hybrid DFT (HSE06) predicts that Pt on a lattice site in diamond-cubic Ge (zero net charge) (remark: rough, as its electronic state depends on the k-points; rough, as an atom is too loosely held to be harmonic; the force constants are rough) has a stretching force constant between Pt and Ge (the 4 nearest Ge) of 8.0 eV/Å².